Computed values

Q: What does r2SCAN give for the (110) surface of Nb5W4 in I4/mmm?
A: The surface energy σ is 2.79 J m-2.

Task: estimate the r2SCAN result for Pd5CaP2 (110) in Immm, #71.
Answer: surface energy σ 1.06 J m-2

Q: What does r2SCAN give for the (101) surface of W5Si3 in I4/mcm?
A: The surface energy σ is 2.32 J m-2.

Task: estimate the r2SCAN result for SnBe2GeP4 (213) in I-4, #82 (remark: may be polar).
Answer: surface energy σ 1.21 J m-2

Q: What does r2SCAN give for the (10-11) surface of MgRhBi2 in P-3m1?
A: The surface energy σ is 0.73 J m-2.

Task: estimate the r2SCAN result for Ga4Au4Ba3 (114) in Immm, #71.
Answer: surface energy σ 0.60 J m-2

Q: What does r2SCAN give for the (10-1) surface of Ca2MgWO6 in P21/c?
A: The surface energy σ is 1.29 J m-2.

Task: estimate the r2SCAN+rVV10 result for lead polonide (100) in Fm-3m, #225.
Answer: surface energy σ 0.33 J m-2

Q: What does r2SCAN give for Al7Au4Y3 (111) in C2/m, #12?
A: The surface energy σ is 1.39 J m-2.

Q: What does r2SCAN give for MnCrZr (110) in Pm, #6?
A: The surface energy σ is 2.02 J m-2.

Q: What does r2SCAN give for Al24Ti7Sb (100) in P4/mmm, #123?
A: The surface energy σ is 1.60 J m-2.

Task: estimate the r2SCAN result for BaGeTeO6 (20-23) in P-6c2, #188 (remark: may be polar).
Answer: surface energy σ 1.02 J m-2

Q: What does r2SCAN give for Pd16B3 (40-1) in C2/c, #15?
A: The surface energy σ is 1.62 J m-2.

Q: What does r2SCAN give for WTi (110) in Fd-3m, #227?
A: The surface energy σ is 2.46 J m-2.

Task: estimate the r2SCAN result for the (01-1) surface of Mg7In8MoF40 in P-1.
Answer: surface energy σ 0.40 J m-2

Task: estimate the r2SCAN+U+rVV10 result for Ti2Sc2Mg2O9 (01-12) in P-3c1, #165.
Answer: surface energy σ 1.64 J m-2